Calculated properties

| formula | method | result |
|---|---|---|
| WC on 2.6 nm HfO2 and 0.5 nm SiO2, cap plane with 1 Y, oxygen plane with 2 C | PBEsol rigid separation | interface separation work (W_sep) 8.02 J m⁻² |
| TaC on 2.75 nm HfO2 and 0.5 nm SiO2, oxygen plane with 3 N, contact plane with 1 Mo and 3 Ru | GGA-PBE | interface separation work (W_sep) 4.91 J m⁻² |
| MoC on 1.8 nm HfO2 and 0.4 nm SiO2, cap plane with 2 Al, oxygen plane with 2 N | GGA-PBEsol | interface separation work (W_sep) 7.27 J m⁻² |
| TiN metal gate on 1.8 nm HfO2 over a 0.4 nm SiO2 interfacial layer (3 N incorporated in the O plane, 1 Pt and 3 Ru in the contact plane) | GGA-PBE | interface separation work (W_sep) 5.55 J m⁻² |
| SrIrO3 on AO-terminated BaZrO3 under +0% strain | GGA-PBEsol | interface separation work (W_sep) 3.55 J m⁻² |
| Au Σ5(210) boundary decorated with two Ca atoms | GGA-PBE | interface separation work (W_sep) 1.63 J m⁻²; segregation energy E_seg -0.789 eV per solute; segregation energy E_seg of the most weakly bound solute atom -0.592 eV; grain boundary expansion 1.74 Å |
| HfN gate on 2.6 nm HfO2 with a 0.5 nm SiO2 interfacial layer (2 C + 1 N in the O plane, 1 C + 3 vacant in the 2nd plane) | GGA-PBE | interface separation work (W_sep) 5.04 J m⁻² |
| MOS stack (gate TiC, dielectric 1.8 nm HfO2, IL 0.7 nm SiO2) with 3 N and 1 O at the second plane and with 3 of the O-plane sites and 4 of the contact-plane sites unoccupied | PBEsol rigid separation | interface separation work (W_sep) 10.9 J m⁻² |